DFT results

Formula  Symmetry  Case  Theory  Result
beta-VO(SO₄)  No. 62  -  r2SCAN+U  computed minimum vertical gap between the valence and conduction bands 1.85 eV
KIn₄  No. 139  wavelength: 633, thickness: 10  r2SCAN+rVV10  b* 5; chroma √(a*² + b*²) 6; total solar absorptance of a smooth, flat surface 39 %; visible light transmittance of a film 10 nm thick 19 %; width of the hyperbolic energy window 0.00 eV; reflectance difference between polarizations at 633 nm 1 points
RbAu₃Sn₄  No. 123  -  DFT (r2SCAN)  shear elastic modulus 15 GPa; Young modulus 41 GPa
scheelite-type LaAsO₄  -  -  r2SCAN+rVV10  shear elastic modulus 54 GPa; Young modulus 143 GPa